Computed values

Within LAK with a full core hole on r2SCAN geometries, an O atom (neighbours In at 2.12 Å (which has 4 O), Ga at 2.12 Å (6 O), In at 2.13 Å (6 O), In at 2.42 Å (6 O); 2.21 Å from the defect) at an O vacancy (charge +2; the missing O was bonded to 3 In and 1 Ga; nearest metals In at 2.1 Å, Ga at 2.3 Å, In at 2.5 Å, In at 3.0 Å and Ga at 3.3 Å) in a-InGaZnO₄ (remark: such values missed their lab check; a learned potential made the glass; includes a lasting rearrangement of the glass) is found to have an oxygen K-edge absorption threshold shift ΔE relative to the same atom in the absence of the defect of -0.27 eV and an O K-edge XAS spectral centroid relative to that of the same atom in the absence of the defect of -0.37 eV.

Se on N's site in beta-Si3N4 in P63/m (in its lowest form at each charge) was studied in HSE06 (remark: a doubtful state; its two charges lie on unlike sites or axes; not checked against measurements), where its (-1/-3) charge transition level above the VBM at -1.5% hydrostatic volume change equals 4.427 eV, its (-1/-3) charge transition level above the VBM at +1.5% hydrostatic volume change equals 4.647 eV, its Fermi level above EV at which the stable charge state changes between -1 and -3, with +2% biaxial strain in the (001) plane equals 5.150 eV, its ε(-1/-3) − E_VBM for the lowest-energy orientation under [100] uniaxial stress at -1% strain equals 4.457 eV and its ε(-1/-3) − E_VBM for the lowest-energy orientation under [100] uniaxial stress at +1% strain equals 4.635 eV.

Within HISS, a C dopant on an O site (CO) in monoclinic gallium sesquioxide (O site type: 3 × Ga at mean 1.87 Å, spin polarization 1 μB at q = +5 and 0 μB at q = +4) (remark: it has rearranged away from the named sites; the same atoms are lower as another defect; an unsure charge correction; one vibration describes it poorly; such values missed their lab check) is found to have a Huang–Rhys factor in charge state +5, starting from the geometry of charge state +4 of 65, an effective vibrational energy ħΩ of the charge +5 state along the +5/+4 configuration coordinate of 21 meV, a Huang–Rhys factor in charge state +4, starting from the geometry of charge state +5 of 93, an effective vibrational energy ħΩ of the charge +4 state along the +5/+4 configuration coordinate of 25 meV and a PL FWHM (0 K, electron capture, initial charge +5) of 0.39 eV.

a 6-atom Ru cluster on CH₃-terminated Si(111), with one CH₃ per top-layer Si atom (most stable configuration found, no reaction with the surface) was studied in rev-vdW-DF2 (remark: the same calculation in r2SCAN+rVV10 missed its lab check; rests on an intact structure that is metastable against reacting with the surface), where its energy cost of dividing into two surface-bound clusters with 3 and 3 atoms equals 6.88 eV.

A neutral Be atom on Ga's site in H-terminated GaN(0001)-(2×2) with N adatoms (surface supercell of 1.05 nm²) was studied in r2SCAN+rVV10 (remark: the polar slab has an unscreened field), where its Bader charge of the Be atom (in the top atomic layer (a covered site)) equals 1.72 e and its Bader charge of the Be atom (in the fifth atomic layer) equals 1.73 e.

Within HSE06 on r2SCAN geometries, an O atom (bonded to 1 Ga and 2 Zn; 3.28 Å from the defect) at an O vacancy holding two H (charge 0; as two H on metals; the missing O was bonded to 2 Ga and 1 Zn; nearest metals Ga at 1.8 Å, Zn at 2.0 Å, Zn at 2.5 Å, Zn at 2.6 Å and Zn at 3.5 Å) in amorphous Ga-Zn-O with Ga:Zn = 1:2 (remark: such values missed their lab check; a learned potential made the glass; includes a lasting rearrangement of the glass) is found to have a ¹⁷O C_Q of -4.31 MHz.

Within PBEsol, wurtzite Al₀.₈₃Sc₀.₁₇N with 8.33% Gd on the cation sublattice (zero external stress, random alloy modelled by one Al₃₆Sc₈Gd₄N₄₈ SQS) is found to have an ε11^S (static, ⊥ c) of 9.93 and a static dielectric constant parallel to c at constant strain, ε∥^S of 13.01.

Within CCSD(T)//ωB97X-D3(BJ), the gas-phase electron-impact dissociative ionization (LiF)2 + e⁻ → LiF⁺ + LiF + 2e⁻ (remark: not checked against measurements) is found to have a thermochemical threshold at 0 K of 13.61 eV.

Within HSE06, the H–vacancy complex (Hᵢ–V_Zn) in wurtzite zinc monoxide in P6₃mc (charge 0, spin 1/2, about C1 symmetry, nucleus: Zn with 4 O at 1.94 to 2.00 Å, 2.0 Å from the atom with the most spin, the lower in isotropic coupling's size of 2 such) is found to have a quadrupole coupling constant of ⁶⁷Zn of 17.2 MHz, an asymmetry parameter η of 0.42, a spin-up minus spin-down electron count in the atom's Voronoi cell of 0.005 electrons, a PAW-sphere s spin population of the atom of -0.005 electrons, a local p-channel spin population (PAW-sphere projection) of -0.007 electrons and a Nd↑ − Nd↓ in the atom's PAW sphere of 0.016 electrons.

Tricarbonyl(trimethylenemethane)ruthenium adsorbed on a-SiO₂ with a Si-CH₃ coverage of 4.1 nm⁻² (supercell area of 1.45 nm²) was studied in r2SCAN+rVV10 (remark: not checked against measurements; one patch of a glass that a learned potential made; the slab may have a lower form), where its non-dissociative adsorption energy (negative if bound) equals -0.54 eV.

SiGe (F-43m) with a substitutional boron concentration of 1.5×10²¹ cm⁻³ (6.25% of the germanium sublattice) (ordered alloy, periodically repeated neutral dopants, lattice constants fixed at the undoped r2SCAN values, no SOC) was studied in TASK on r2SCAN geometries (remark: the same calculation in HSE06 missed its lab check), where its free-hole optical mass m_opt equals 0.326 m0 and its ωp (unscreened) equals 2.49 eV.

monoclinic (P21/c) ZrO2 with Si on 6.25% of the cation sites (clamped to the polar phase's (001) plane at +2% biaxial strain, in its own lowest orientation, one quasi-random Zr30Si2O64 cell) was studied in r2SCAN (remark: not checked against measurements), where its shortest cell edge in the pseudocubic setting equals 5.138 Å, its pseudocubic lattice parameter bpc, with apc ≤ bpc ≤ cpc equals 5.161 Å and its maximum pseudocubic lattice parameter equals 5.435 Å.

Within rev-vdW-DF2, the elementary step CNH* + * → CN* + H* on Co(0001) (remark: this method missed its lab check) is found to have an ETS − EIS, with the adsorbed reactant as initial state of 0.74 eV.

solid Nb(acac)(OMe)3Cl (molecular crystal, space group Pbca, 8 formula units per primitive cell) was studied in r2SCAN+rVV10//rev-vdW-DF2 (remark: the same calculation in rev-vdW-DF2 missed its lab check on differences between like compounds), where its electronic sublimation energy (no vibrational corrections) equals 134.1 kJ mol⁻¹ and its ΔH_subl at 298 K (est., static energy less 2RT) equals 129.1 kJ mol⁻¹.

Within harmonic transition-state theory on RPBE//rev-vdW-DF2, the surface reaction Al(N(CH₃)₂)3Cl(ads) → Al(N(CH₃)₂)2Cl(ads) + N(CH₃)₂(ads) on NiAl(110) with mixed Al/Ni termination is found to have a lg(k_fwd/s⁻¹) at 200 °C of 11.0, a lg(k_fwd/s⁻¹) at 300 °C of 11.3, a lg(k_fwd/s⁻¹) at 400 °C of 11.6 and a log10 of the reverse rate constant in s⁻¹ at 300 °C, per site at unit coverages of 4.0.

Within RPBE//rev-vdW-DF2, MeCp-precovered Ir(111) (1.9 ligands/nm²) with adsorbed CH₃ (A = 1.61 nm²) (remark: the same calculation in rev-vdW-DF2 missed its lab check on clean surfaces) is found to have an adsorption energy, with more negative values meaning stronger binding of -1.59 eV.

the gas-phase dissociative electron attachment e⁻ + HfCl3(OtBu) → HfCl2(OtBu)⁻ + Cl was studied in r2SCAN-D4//ωB97X-D3(BJ) (remark: not checked against measurements), where its thermochemical threshold at 0 K equals 4.57 eV.

Within transition-state theory on r2SCAN+rVV10, the reaction O-H* + HfCl4 → O-HfCl3* + HCl on amorphous RuO₂ film on Ru(0001) bearing 3.8 OH/nm² (model of the native oxide on Ru) (1.57 nm² supercell, gas pressure 10 Pa) (remark: this method missed its lab check on sticking probabilities; a structure isn't fully relaxed; includes a change of the surface's moments; one patch of a glass that a learned potential made; with estimated vibrations) is found to have an Arrhenius activation energy at 250 °C, relative to the adsorbed state of 1.09 eV, a log10 of the frequency factor for reaction of the adsorbed molecule in s⁻¹ at 250 °C of 11.8 and a log10[k(250 °C)/s⁻¹] for the adsorbed precursor state reacting of 1.3.

the surface reaction SiBrI(a) → SiI(a) + Br(a) on the Si termination of TiSi(210) (unit cell axes b < c < a) was studied in harmonic transition-state theory on rev-vdW-DF2 (remark: this method missed its lab check on barriers), where its lg(k_fwd/s⁻¹) at 200 °C equals 11.3, its lg(k_fwd/s⁻¹) at 300 °C equals 11.6, its lg(k_fwd/s⁻¹) at 400 °C equals 11.8 and its log10 of the reverse rate constant in s⁻¹ at 300 °C, per site at unit coverages equals 12.1.

An O atom (bonded to 1 In, 1 Ga and 1 Zn; 3.21 Å from the defect) at interstitial H (charge -1; as H on metal; nearest metals In at 1.8 Å, Zn at 2.2 Å, Zn at 2.9 Å, Zn at 2.9 Å and Ga at 3.1 Å) in amorphous mixed oxide of indium, gallium and zinc in the atomic proportions 1:3:2 was studied in LAK on r2SCAN geometries (remark: such values missed their lab check; a learned potential made the glass; usually not the lowest form at this charge; includes a lasting rearrangement of the glass), where its ¹⁷O C_Q equals 4.95 MHz.

Within rev-vdW-DF2, BH2OC(CH3)(CHC(CH3)(O)) adsorbed on Mo(110) is found to have a zero-point energy change on adsorption (ΔZPE) of -0.14 eV, a net Bader charge of the adsorbate of -1.65 e, an adsorbate-induced work function change, one adsorbate per 1.12 nm² of -0.77 eV and a highest harmonic vibrational frequency of the adsorbate of 3075 cm-1.

Within optB88-vdW//rev-vdW-DF2, cyclopentadienyl adsorbates on the Al/Rh-terminated RhAl(110) surface (A = 1.01 nm²) (remark: not checked against measurements; at best metastable in rev-vdW-DF2; a forced packing, past saturation; lies above a mixture of thinner and denser layers in rev-vdW-DF2) is found to have an adlayer formation energy per adsorbate at 4.9/nm², with gaseous CH₄ and H₂ as reference states of 5.95 eV.

An In atom (bonded to 4 O; to 5 O without the defect; 3.70 Å from the defect) at an O vacancy (charge 0; the missing O was bonded to 4 In; nearest metals In at 1.8 Å, In at 2.0 Å, In at 2.6 Å, In at 3.0 Å and In at 3.7 Å) in a-In₂O₃ was studied in r2SCAN (remark: such values missed their lab check, which had only other elements; a learned potential made the glass; it may ionize in a larger cell), where its C_Q(¹¹⁵In) equals 209 MHz and its electric field gradient asymmetry parameter equals 0.74.

Within ωB97M-V//ωB97X-D3(BJ), the gas-phase dissociation MoCl(NMe2)⁻ → Mo(NMe2)⁻ + Cl (remark: not checked against measurements; a ground state's spin is unsure) is found to have a reaction energy for dissociation at 0 K of 5.00 eV.